Computed values

Within rev-vdW-DF2//r2SCAN+rVV10, the etch step (*Ge)Si(OH)3 + HCl(g) → *GeH + SiCl(OH)3(g) (HCl breaking the last Si-Ge back bond) on H-covered Ge(111) with one adatom bound to each topmost Ge (cell area 1.25 nm²) (remark: r2SCAN+rVV10 missed its lab check on barriers) is found to have an activation barrier relative to the adsorbed reactants of 1.10 eV, an E$_{TS}$ (relative to separated reactants) of 0.74 eV and an activation energy of the reverse reaction starting from the adsorbed products of 1.51 eV.

The reaction O-H* + Cu(hfac)2 → O-Cu(hfac)* + Hhfac (first ligand exchange) on α-cristobalite SiO$_2$(101) with single silanols (one OH per surface Si) at 4.9 per nm² (1.63 nm² supercell) was studied in HSE06-D3(BJ)//r2SCAN+rVV10 (remark: r2SCAN+rVV10 missed its lab check on barriers; crowded by its periodic images; the saddle may be that of another motion), where its activation barrier relative to the adsorbed state equals 0.88 eV, its TS energy vs. separated reactants equals -0.31 eV and its activation energy of the reverse reaction starting from an intermediate equals 0.14 eV.